crystal	space group	method	E_form [eV/atom]
RbInBr3	R-3	r2SCAN+rVV10	-1.36
HfTaH4	P4/mmm	r2SCAN meta-GGA	-0.31
BaCa2PN	Cc, No. 9	r2SCAN meta-GGA	-1.10
Sr4Ge4SeS7	P2_1, No. 4	r2SCAN+rVV10	-1.41
KGaSbH	P3m1, No. 156	r2SCAN meta-GGA	-0.43
Mg2TeO4F2	C2/m, No. 12	r2SCAN meta-GGA	-2.41
YBe4Al8	I4/mmm	r2SCAN meta-GGA	-0.03
Hg2O	P-1, No. 2	rev-vdW-DF2	-0.23
CaTl3	I4/mmm, No. 139	r2SCAN meta-GGA	-0.26
Li2IBr	Pna21	r2SCAN+rVV10	-1.54
RbInI2	P4/mmm, No. 123	r2SCAN+rVV10	-1.08
Pd2BiTe	P-6m2, No. 187	r2SCAN meta-GGA	-0.35